rock-salt SnSe (Fm-3m), (110) surface, 10.6 Å film by DFT-PBE (remark: doubtful: it includes the strain energy of another functional's geometry) => surface energy 0.44 J/m2
Sc2InGaN4 (P4/mmm), (110) surface, 4.5 Å film by MACE-MPA-0 (machine-learned potential) => surface energy 0.92 J/m2
Ta₂O₅ (010) surface (Pmmn), 19.7 Å thick by DFT-PBE => surface energy 0.60 J/m2
L21 VCo₂Sn (110) surface, 6.4 Å thick by MACE-MPA-0 (machine-learned potential) => surface energy 1.44 J/m2